[PBE+D3(BJ)] ZrPtS2Se2 in P2/m: unit cell dimension a = 5.868 Å, cell parameter along the b axis = 3.683 Å, lattice constant c = 5.923 Å, crystal density = 6.634 g/cm^3, mean nearest-neighbour (NN) spacing = 2.497 Å, angle β between the conventional lattice vectors a and c = 96.30 deg
[PBE+D3(BJ)] W3TaSe5Te3 in Pm, No. 6: unit cell dimension a = 5.873 Å, cell parameter along the b axis = 3.393 Å, lattice constant c = 13.12 Å, crystal density = 9.593 g/cm^3, mean nearest-neighbour (NN) spacing = 2.589 Å, angle β between the conventional lattice vectors a and c = 90.14 deg